Calculated properties

Crystal  Symmetry  Case  Functional  Remark  Result
interstitial H near the interface of SiO2 on Ge(001)  -  1.0 Å into the amorphous SiO2 from interface 2, bonded to 1 O at charge +1, bonded to 1 Ge at charge -1, Fermi level at the VBM of Ge, against H2 molecules  r²SCAN  one site in one model; its rebonding leaves an atom further out short of a bond; its depth differs with its charge; not checked against measurements  formation energy (charge -1) 1.13 eV
clean (1-102) facet of α-phase Al2O3  -  ordered monolayer of C6H6O (R-OH → RO* + H*, R = phenyl, H* on a surface anion)  rev-vdW-DF2  this kind of calculation missed its lab check  packing density with the lowest energy per molecule (out of 2.74 and 4.11) 2.74 molecules/nm²
La interstitial in a-La2Si2O7  -  q = +3, mean over supercells  DD-PBE0 on r²SCAN geometries  not checked against measurements; a learned potential made the glass  barrier to migrate 10 Å from its lowest site 4.22 eV
gaseous GaH2(hmds)  -  name: (bis(trimethylsilyl)amido)dihydridogallium  binary-encounter-Bethe (BEB) theory on G0W0 levels//ωB97X-D3(BJ)  not checked against measurements  electron energy at the peak of the ionization cross section 70 eV
amorphous InGaZnO_x (In/Ga/Zn molar ratio 1/4/1)  -  O atom (neighbours Ga at 1.91 Å (which has 5 O), Ga at 2.02 Å (4 O), In at 2.32 Å (6 O), In at 2.35 Å (6 O); 1.75 Å from the defect) at an O vacancy (charge +2; the missing O was bonded to 3 Ga; nearest metals Ga at 1.6 Å, Ga at 2.3 Å, Ga at 3.0 Å, Ga at 3.2 Å and Ga at 3.3 Å)  HSE06 ΔSCF on r²SCAN geometries  not checked against measurements; a learned potential made the glass; includes a lasting rearrangement of the glass; without the cell's charged background, about 0.2 eV higher per unit of positive charge  core-level O 1s binding-energy shift (relative to its element's mean in the defect-free film) 0.06 eV
In-Ga-O in the amorphous phase (In:Ga at. ratio 1:1)  -  In atom (bonded to 6 O; 3.16 Å from the defect) at interstitial H (charge +1; as a hydroxyl; nearest metals Ga at 2.5 Å, In at 2.7 Å, In at 2.7 Å, Ga at 2.8 Å and In at 3.1 Å)  LAK on r²SCAN geometries  such values missed their lab check, which had only other elements; a learned potential made the glass  quadrupole coupling C_Q of ¹¹⁵In -140 MHz
monoclinic hafnium(IV) oxide  -  Sn–Zr defect pair (Sn(Hf)–Zr(Hf)), charge -2, atom: Zr with 7 O at 1.98 to 2.28 Å, part of the defect  PBEsol ΔSCF on r²SCAN geometries  such values missed their lab check, which had only other elements  core-level Zr 3d binding-energy shift (relative to Zr on Hf's site at charge 0) -0.88 eV
one selenium atom on free-standing monolayer hexagonal BN with a six-atom pore (one missing hexagon)  -  -  rev-vdW-DF2 on r²SCAN+rVV10 geometries  barely checked against measurements  binding energy (at its deepest site, against the free atom, positive if bound) 5.67 eV; energy relative to an adatom on the pristine sheet (at its deepest site) -5.00 eV
non-crystalline Ga2O3  -  Ga atom (bonded to 4 O; 2.40 Å from the defect) at interstitial H (charge -1; as a hydroxyl; nearest metals Ga at 2.4 Å, Ga at 2.4 Å, Ga at 2.9 Å, Ga at 3.3 Å and Ga at 3.4 Å)  r²SCAN  such values missed their lab check; a learned potential made the glass; metals trap two of the electrons; includes a lasting rearrangement of the glass  quadrupole coupling C_Q of ⁷¹Ga 21.2 MHz; field-gradient asymmetry η 0.59
α-cristobalite SiO2(101) with 4.9 single silanols per nm²  -  reaction O-H* + O-Mg(C5H5)* → (O)2Mg* + CpH (later ligand exchange; following O-H* + MgCp2 → O-Mg(C5H5)* + CpH; the grafted Mg is bonded to one O and one OH of the surface), 1.63 nm² cell  rev-vdW-DF2//r²SCAN+rVV10  r2SCAN+rVV10 missed its lab check on barriers; a lower path may exist; may be largely strain  activation barrier 0.23 eV; reverse barrier (from the adsorbed products) 0.41 eV; overall barrier (largest rise from any state to a later one, desorption included) 0.85 eV
bare Ir(111)  -  band of the Mo-Cl stretch of Cl bonded to Mo (one mode per cell) at the reacting site after the step MoOCl4 → MoOCl3* + Cl*, 1.0 nm² cell  GGA-PBEsol  such values missed their lab check in r2SCAN+rVV10; the product may have lower forms  harmonic wavenumber 387 cm-1
LaAl2  #227  O–vacancy defect pair (O(i)–Vac(Al))  PBEsol + defect scattering theory  not checked against measurements  residual resistivity in the dilute limit 44.7 μΩ cm per at.%